Computed values

Formula; Symmetry; Functional; Remark; Mixing enthalpy with respect to R3m SnGe₃ and R3m SnSi₃ [meV/atom]
Sn2Si5Ge; Pm; DFT-LDA; doubtful: it includes the strain energy of another functional's geometry; 10.24
SnSiGe₂; #6; HSE; -; 1.820
Sn₂Si₃Ge₃; #6; r²SCAN+rVV10; doubtful: it includes the strain energy of another functional's geometry; 19.21